Calculated properties

Within OFR2, Sc2PtGa3 (space group P3m1) is found to have an average DOS within approximately ±0.2 eV of the Fermi level of 0.554 states/eV per atom.
Within hybrid DFT (HSE06), Ta2GaB (space group R3m) (on the lattice of Ta2GaC) is found to have an average DOS within approximately ±0.2 eV of the Fermi level of 0.232 states/eV per atom and a mean carrier speed at the Fermi energy of 6.185 10⁵ m/s.
L10 TaIr was studied in optB88-vdW, where its average DOS within approximately ±0.2 eV of the Fermi level equals 0.754 states/eV per atom, its mean carrier speed at the Fermi energy equals 6.298 10⁵ m/s, its G_Hill equals 109.2 GPa, its isotropic Young's modulus in the Voigt–Reuss–Hill (VRH) scheme equals 289.7 GPa, its C11 equals 451.8 GPa and its C12 equals 165.9 GPa.
Sc6SiGeC2 (space group Fm-3m, No. 225) ((001) plane strained biaxially by +1.6%, remaining dimensions unchanged) was studied in DFT (LDA), where its average DOS within approximately ±0.2 eV of the Fermi level equals 0.497 states/eV per atom.
MgPd5 (space group Cmmm, No. 65) (P = 3 GPa) was studied in TASK, where its average DOS within approximately ±0.2 eV of the Fermi level equals 0.904 states/eV per atom.
Ba2AlSi3 (space group Imm2, No. 44) was studied in hybrid DFT (HSE06), where its average DOS within approximately ±0.2 eV of the Fermi level equals 0.430 states/eV per atom.
YPd2Al (space group P6_3/mmc, No. 194) (P = 9 GPa) was studied in LDA+SOC, where its average DOS within approximately ±0.2 eV of the Fermi level equals 0.541 states/eV per atom.
PdSb2 (space group Pnnm, No. 58) was studied in r2SCAN+rVV10, where its average DOS within approximately ±0.2 eV of the Fermi level equals 0.393 states/eV per atom.
VRuIrGa (space group F-43m, No. 216) was studied in DFT-PBEsol, where its average DOS within approximately ±0.2 eV of the Fermi level equals 1.006 states/eV per atom, its mean carrier speed at the Fermi energy equals 1.609 10⁵ m/s, its spin polarization near E_F equals 76.54 %, its G_Hill equals 74.88 GPa, its isotropic Young's modulus in the Voigt–Reuss–Hill (VRH) scheme equals 205.1 GPa and its C11 equals 318.1 GPa.
In the lab, unstrained MnAl (τ, P4/mmm) shows an ordered moment of 1.94 μB (for Mn). tau-MnAl (uniaxial strain ∥ [100]: +0.5%) was studied in HISS, where its average DOS within approximately ±0.2 eV of the Fermi level equals 0.312 states/eV per atom, its spin polarization near E_F equals -7.29 % and its largest on-site spin moment equals 4.346 μB.
TiTaGe (space group Pmmn) was studied in DFT (r2SCAN), where its average DOS within approximately ±0.2 eV of the Fermi level equals 0.617 states/eV per atom.
MoNiGe2 (space group P4mm, No. 99) was studied in DFT-PBEsol, where its average DOS within approximately ±0.2 eV of the Fermi level equals 0.649 states/eV per atom, its mean carrier speed at the Fermi energy equals 3.621 10⁵ m/s, its C11 equals 218.3 GPa, its C12 equals 87.74 GPa, its C13 equals 63.61 GPa and its C33 equals 145.8 GPa.